| Crystal | Symmetry | Case | Theory | Density of states within about 0.4 eV of the Fermi energy [states/eV per atom] |
|---|---|---|---|---|
| intermetallic CoNiCuAl2 | P3m1, #156 | Pt-for-Cu substitution (PtCu), 1 in every 6 substituted | DFT-PBEsol | 0.632 |